First-principles data

TaBr5 adsorbed on Si-terminated TaSi2(10-12) precovered with 6.5 Br per nm², 1.53 nm² cell
functional: rev-vdW-DF2
remark: this method missed its lab check on clean surfaces
adsorbate binding energy (negative = attractive): -0.48 eV

OH adsorbed on bare anatase TiO2(001), coverage 0.78 per nm², intact
functional: r2SCAN+rVV10
remark: not checked against measurements; the real surface's reconstruction is left out; the surface is metastable, as it has a lower form; a bond of the surface opens
electronic adsorption energy ΔE_ads, exothermic negative: -2.43 eV

O3 on the unhydrogenated diamond(100) (2×1) surface with symmetric C–C dimers, intact molecule, surface coverage 0.99 nm^-2
functional: RPBE-D3//r2SCAN+rVV10
remark: the same calculation in r2SCAN+rVV10 missed its lab check
electronic adsorption energy ΔE_ads, exothermic negative: -4.27 eV

Ir(100) with adsorbed IrF5
functional: optB88-vdW//rev-vdW-DF2
remark: the same calculation in rev-vdW-DF2 missed its lab check
adsorbate binding energy (negative = attractive): -4.21 eV
formation energy relative to Ir(s), HF(g) and H2(g): 1.74 eV

Ta(NMe2)5 adsorbed on GaN(0001), with NH2 on three in four of the top Ga atoms and NH3 on the rest, intact molecule, surface coverage 0.95 nm^-2
functional: ωB97M-V//r2SCAN+rVV10
remark: not checked against measurements; the slab has an unscreened polarization field
electronic adsorption energy ΔE_ads, exothermic negative: -0.91 eV

CH3COOH/GaSb(110) (clean surface), intact molecule, surface coverage 0.63 nm^-2
functional: rev-vdW-DF2//r2SCAN+rVV10
remark: the same calculation in r2SCAN+rVV10 missed its lab check
electronic adsorption energy ΔE_ads, exothermic negative: -0.76 eV

CH2CCH2 adsorbed on Ni-terminated δ-Ni2Si(100) (axes b < a < c) precovered with 7.6 Si per nm², 1.05 nm² cell
functional: RPBE//rev-vdW-DF2
remark: the same calculation in rev-vdW-DF2 missed its lab check on clean surfaces
adsorbate binding energy (negative = attractive): -1.08 eV
change in E_ads with respect to the pristine surface (positive = less strongly bound): -0.20 eV

GeH4 adsorbed on bare hexagonal La2O3(0001), intact molecule, surface coverage 0.83 nm^-2
functional: ωB97M-V//r2SCAN+rVV10
remark: not checked against measurements
electronic adsorption energy ΔE_ads, exothermic negative: -0.33 eV

ZrCl4/SrO-terminated tetragonal SrTiO3(001) (clean), intact molecule, surface coverage 0.83 nm^-2
functional: RPBE-D3//r2SCAN+rVV10
remark: not checked against measurements; the real surface's reconstruction is left out; a bond of the surface opens
electronic adsorption energy ΔE_ads, exothermic negative: -4.30 eV

SiCl3I on a NiSi(010) surface terminated by both Ni and Si atoms (indexed with b < a < c)
functional: optB88-vdW//rev-vdW-DF2
remark: the same calculation in rev-vdW-DF2 missed its lab check
adsorbate binding energy (negative = attractive): -0.70 eV
formation energy ΔEf with respect to gaseous HCl, SiH4, HI and H2: -3.80 eV

BCl3 adsorbed on the clean Re(0001) surface, intact molecule, surface coverage 0.95 nm^-2
functional: rev-vdW-DF2
remark: the same calculation in r2SCAN+rVV10 missed its lab check; at best metastable, as a reacted form is lower in r2SCAN+rVV10
electronic adsorption energy ΔE_ads, exothermic negative: -1.77 eV

Al(CH3)2Cl adsorbed on the mixed aluminum/iridium-terminated (110) face of IrAl already covered with 7.8 chlorine atoms per square nanometer, surface cell area 1.02 nm²
functional: RPBE//rev-vdW-DF2
remark: the same calculation in rev-vdW-DF2 missed its lab check on clean surfaces; the surface itself rearranges; the layer rearranges into a higher form than its reference, and a lower one may exist; an adsorbed state may be short-lived; it may split as it lands
adsorbate binding energy (negative = attractive): 2.80 eV
change in E_ads with respect to the pristine surface (positive = less strongly bound): 3.67 eV

CH2CNH on the mixed aluminum/ruthenium-terminated RuAl (110) surface
functional: optB88-vdW//rev-vdW-DF2
remark: the same calculation in rev-vdW-DF2 missed its lab check
adsorbate binding energy (negative = attractive): -2.49 eV
ΔE_form with CH4, NH3 and H2 gases as the energy reference: 1.74 eV

Zr(NMe2)4 adsorbed on bare bixbyite In2O3(111), intact molecule, surface coverage 0.56 nm^-2
functional: ωB97M-V//r2SCAN+rVV10
remark: not checked against measurements
electronic adsorption energy ΔE_ads, exothermic negative: -3.58 eV

1,3-CHD* on Rh(111) precovered with 7.9 CO nm⁻², 1.01 nm² cell, chd: 1,3-cyclohexadiene
functional: r2SCAN+rVV10//rev-vdW-DF2
remark: the same calculation in rev-vdW-DF2 missed its lab check on clean surfaces; the slab's lower magnetic state isn't used
adsorbate binding energy (negative = attractive): -2.35 eV
change in E_ads with respect to the pristine surface (positive = less strongly bound): 0.46 eV

SiH2I2 adsorbed on Si-terminated Mo3Si(110) precovered with 3.0 CO per nm², 1.35 nm² cell
functional: rev-vdW-DF2
remark: this method missed its lab check on clean surfaces; it may split as it lands
adsorbate binding energy (negative = attractive): -1.81 eV

HBr adsorbed on a fluorinated α-Al2O3(1-102) surface bearing 8.2 terminal F/nm² and 8.2 bridging F/nm², intact molecule, surface coverage 0.82 nm^-2
functional: rev-vdW-DF2//r2SCAN+rVV10
remark: not checked against measurements; the surface is metastable, as it has a lower form
electronic adsorption energy ΔE_ads, exothermic negative: -0.19 eV

RuCp2 adsorbed on GaAs(100)-(2×2), ending in As dimers with one H each, intact molecule, surface coverage 0.78 nm^-2
functional: RPBE-D3//r2SCAN+rVV10
remark: not checked against measurements
electronic adsorption energy ΔE_ads, exothermic negative: -0.65 eV

CuCl adsorbed on Al/Cu-terminated η2-CuAl(001) (axes b < c < a)
functional: rev-vdW-DF2
remark: this method missed its lab check
adsorbate binding energy (negative = attractive): -3.52 eV
formation energy relative to Cu(s), HCl(g) and H2(g): -1.43 eV

SiMe3Cl adsorbed on α-cristobalite SiO2(101) with 4.9 OCH3 per nm², coverage 0.61 per nm², intact
functional: rev-vdW-DF2//r2SCAN+rVV10
remark: not checked against measurements; distant slab atoms move, so it may depend on the cell's size
electronic adsorption energy ΔE_ads, exothermic negative: -0.33 eV

octafluorocyclobutane adsorbed on bare monoclinic HfO2(001), intact molecule, surface coverage 0.95 nm^-2
functional: ωB97M-V//r2SCAN+rVV10
remark: not checked against measurements; the surface is metastable, as it has a lower form; a bond of the surface opens
electronic adsorption energy ΔE_ads, exothermic negative: -0.78 eV

atomic Cl adsorbed on Ru(0001) precovered with 5.9 Cl per nm², 1.02 nm² cell
functional: RPBE//rev-vdW-DF2
remark: the same calculation in rev-vdW-DF2 missed its lab check on clean surfaces
adsorbate binding energy (negative = attractive): -2.76 eV
change in E_ads with respect to the pristine surface (positive = less strongly bound): 0.63 eV

BCl3(ads) on bare monoclinic-phase WO3(001), intact molecule, surface coverage 0.92 nm^-2
functional: rev-vdW-DF2//r2SCAN+rVV10
remark: not checked against measurements
electronic adsorption energy ΔE_ads, exothermic negative: -0.84 eV

CH3CH(CH3)NH2 on the mixed cobalt/silicon-terminated CoSi2 (110) surface
functional: RPBE//rev-vdW-DF2
remark: the same calculation in rev-vdW-DF2 missed its lab check
adsorbate binding energy (negative = attractive): -0.56 eV
ΔE_form with CH4, NH3 and H2 gases as the energy reference: 2.00 eV